DFT results

With HSE06, we obtain for CrInCs2I5Cl (space group I4mm) (remark: not the ground state) a calculated density of 4.348 g/cm^3, a mean nearest-neighbour distance of 2.983 Å, a lattice constant a of 8.572 Å, a lattice parameter c of 11.46 Å, an average distance between each Cl atom and its closest neighbour of 2.352 Å and an average distance between each I atom and its closest neighbour of 2.767 Å.
With HSE06+D3(BJ), we obtain for an As(Te) center (next to 3 Ti) in PtTiTe4 (space group P-3m1) (1 out of 16) (remark: doubtful) an electronic density of states near the Fermi level (within about 0.4 eV) of 0.217 states/eV per atom.
With r2SCAN+rVV10, we obtain for S substituting for O (site 3 of 4) in Ag2CuAsO4 (space group P1) (1 in 16) (remark: doubtful: it includes the strain energy of another functional's geometry) a substitutional energy of 1.51 eV.
Calculations on PdCsTe (space group C2/m) with GGA-PBEsol yield an electronic density of states near the Fermi level (within about 0.4 eV) of 0.494 states/eV per atom.
Calculations on Cu6Zn6In (space group C2/m) with GGA-PBEsol yield an electronic density of states near the Fermi level (within about 0.4 eV) of 0.216 states/eV per atom.
Calculations on a (110) film of W6Ag (about 8 Å thick ({521} on the underlying cubic axes)) with r²SCAN yield an electron work function of 4.01 eV.
Calculations on PtZr2Ge (space group P2_1/m) with LDA yield an electronic density of states near the Fermi level (within about 0.2 eV) of 0.788 states/eV per atom.
Calculations on Sn2Cd2Ag3CuSe8 (space group C2) with WC yield a calculated energy gap of 0.00 eV.
With r²SCAN, we obtain for Co6Fe5Ge (space group Immm) a calculated density of 8.463 g/cm^3, a mean nearest-neighbour distance of 2.446 Å, a lattice constant a of 4.026 Å, a b of 5.689 Å, a lattice parameter c of 12.09 Å and an average distance from Fe to its 8 nearest neighbors of 2.461 Å.
With GGA-PBEsol, we obtain for Y2LuScO6 (space group P21/c) a wavenumber of the lowest-lying optical phonon at the Brillouin zone centre (negative if imaginary) of 58.85 cm^-1.
Calculations on a Bi(Ca) center in rock-salt CaO (1 out of 16) with HSE06 (remark: doubtful: it includes the strain energy of another functional's geometry) yield a substitutional energy of 7.17 eV.
With vdW-DF3-opt1, we obtain for the (001) surface of AuZn (space group P213) (10.0 Å film) an electron work function of 4.89 eV.